Calculated properties

β-Si$_{3}$N$_{4}$(0001) with NH$_{2}$ and NH coverages of 6.0 and 6.0 nm⁻², etch step (*N)2(*NH)SiF + HF(g) + H2O(g) → (*N)2SiF2···*NH2 + H2O(g) (HF adding across the Si-N back bond (to *NH), with H2O as the proton's relay; biaxially strained by -2%), simulation cell of 1.44 nm² by transition-state theory on HSE06-D3(BJ)//r2SCAN+rVV10 with a CCSD(T) cluster correction (remark: r2SCAN+rVV10 missed its lab check on barriers; other bonds change too; the products lie above the transition state) → log10 of the rate constant in s⁻¹ for reaction from the adsorbed state at 25 °C -13.8, log10 of the rate constant in s⁻¹ for reaction from the adsorbed state at 250 °C -2.6, log10 of the rate constant in s⁻¹ for reaction from the adsorbed state at 600 °C 3.3
hydroxylated α-cristobalite SiO$_{2}$(101) (single silanols, 4.9 OH/nm²), reaction O-SnMe3* + H2O → O-SnMe2(OH)* + CH4 (co-reactant's ligand exchange; following O-H* + SnMe4 → O-SnMe3* + CH4; the grafted Sn is bonded to one O of the surface), in-plane supercell area of 1.63 nm² by transition-state theory on r2SCAN+rVV10 (remark: this method missed its lab check on barriers) → log10 of the rate constant (s⁻¹) for reaction from the adsorbed state at 300 °C 0.7, log10 of the rate constant (s⁻¹) for reaction from the adsorbed state at 400 °C 2.6
Ge(100)-2×1 covered by OH and H (one each per dimer), same-side OH arrangement along the dimer row, reaction O-H* + TiCl4 → O-TiCl3* + HCl (first ligand exchange), A = 1.28 nm² per surface cell by transition-state theory on HSE06-D3(BJ)//r2SCAN+rVV10 with a ωB97M-V cluster correction (remark: r2SCAN+rVV10 missed its lab check on barriers) → log10 of the rate constant in s⁻¹ from the adsorbed state at 100 °C 3.2, log10 of the rate constant in s⁻¹ from the adsorbed state at 200 °C 5.2, log10 of the rate constant in s⁻¹ from the adsorbed state at 300 °C 6.5, log10 of the rate constant in s⁻¹ from the adsorbed state at 400 °C 7.4
H/Si(110) at a coverage of one H on every top-layer Si atom, etch step (*Si)SiCl3 → *SiCl + SiCl2(g) (SiCl2 leaving; once the site has reacted with 2 HCl), simulation cell of 1.25 nm² by transition-state theory on HSE06-D3(BJ)//r2SCAN+rVV10 with a ωB97M-V cluster correction (remark: r2SCAN+rVV10 missed its lab check on barriers; a higher saddle may lie on the way; a lower path may exist; other bonds change too) → barrier-crossing rate constant at 25 °C, expressed as log10(k/s⁻¹) 2.0, barrier-crossing rate constant at 250 °C, expressed as log10(k/s⁻¹) 6.6, barrier-crossing rate constant at 600 °C, expressed as log10(k/s⁻¹) 9.1